{"formula": "AlMnBi₂O₆", "sg": "R3, #146", "xc": "r2SCAN", "remark": "doubtful: it includes the strain energy of another functional's geometry", "energy of mixing from BiAlO3 and BiMnO3 in the R3c structure [meV/atom]": 51.64}